We ran PBEsol on HSE06 geometries on an As_{Ge}-V_{Ge} pair in diamond-cubic Ge (space group Fd-3m, no. 227) (at the measured lattice, charge -2, spin 1/2, about Cs symmetry, nucleus: Ge with 4 Ge at 2.46 to 2.51 Å, 4.45 Å from the atom with the most spin, mean of 2 alike) (remark: probably depends on the cell's size; sensitive to the k-mesh; the isotropic part lacks core polarization) and found that its ⁷³Ge Fermi contact hyperfine interaction is -5.53 MHz and its ⁷³Ge anisotropic hf coupling A_aniso (A∥ = A_iso + 2A_aniso) is -0.79 MHz.

When the Mn_{Si} defect in zinc-blende SiGe (space group F-43m, no. 216) (an ordered alloy, charge -2, spin 5/2, about Td symmetry, nucleus: Ge with 4 Si at 2.39 to 2.41 Å, 6.06 Å from the atom with the most spin, mean of 12 alike) is calculated with PBEsol on HSE06 geometries (remark: the isotropic part lacks core polarization), the ⁷³Ge Fermi contact hyperfine interaction is -2.31 MHz and the ⁷³Ge anisotropic hf coupling A_aniso (A∥ = A_iso + 2A_aniso) is -0.12 MHz.

We ran DD-PBE0 on HSE06 geometries on an Al_{Ge}-F_{O} pair in α-quartz GeO2 (charge +1, spin 1/2, about C1 symmetry, nucleus: Ge with 4 O at 1.73 to 1.74 Å, 3.54 Å from the atom with the most spin) (remark: HSE06, which gave the structure, may spread the hole too far; the isotropic part lacks core polarization) and found that its ⁷³Ge Fermi contact hyperfine interaction is 0.89 MHz and its ⁷³Ge anisotropic hf coupling A_aniso (A∥ = A_iso + 2A_aniso) is -0.06 MHz.

We ran PBEsol on HSE06 geometries on a Ge_{Al}-Zn_{Al} pair in sapphire (Al2O3) (charge -1, spin 1/2, about C3 symmetry, nucleus: Ge with 6 O at 1.99 to 2.07 Å, part of the defect and with the most spin) (remark: this charge is never the stable one; the isotropic part lacks core polarization) and found that its ⁷³Ge Fermi contact hyperfine interaction is -1424 MHz and its ⁷³Ge anisotropic hf coupling A_aniso (A∥ = A_iso + 2A_aniso) is -2.37 MHz.

When Ge on La's site next to Si on La's site in hexagonal La2O3 (space group P-3m1) (charge -1, spin 1/2, about C1 symmetry, nucleus: Ge with 2 O at 1.91 to 1.95 Å, part of the defect and with the most spin) is calculated with hybrid DFT (HSE06) (remark: this charge is never the stable one; the isotropic part lacks core polarization), the ⁷³Ge Fermi contact hyperfine interaction is 34.3 MHz and the ⁷³Ge anisotropic hf coupling A_aniso (A∥ = A_iso + 2A_aniso) is -26.7 MHz.